First-principles data

RbHgPaCl6 (P-31c) by r2SCAN+rVV10 → field gradient Vzz (Hg) 2.36 ×10²¹ V/m², field gradient's asymmetry (Hg) 0.00
Au3TaTe4 (P-43m) by r2SCAN+rVV10 → field gradient Vzz (Au) -12.8 ×10²¹ V/m², field gradient's asymmetry (Au) 0.00, quadrupole coupling size (Au) 169 MHz, highest NQR line (Au) 84.4 MHz
Cu4Au2Zn (I4/mmm) by r2SCAN → field gradient Vzz (Au) 16.4 ×10²¹ V/m², field gradient's asymmetry (Au) 0.41
Hg2SeS (I-42d) by r2SCAN+rVV10 → field gradient Vzz (Hg) -3.19 ×10²¹ V/m², field gradient's asymmetry (Hg) 0.95, quadrupole coupling size (Hg) 29.8 MHz, highest NQR line (Hg) 17.0 MHz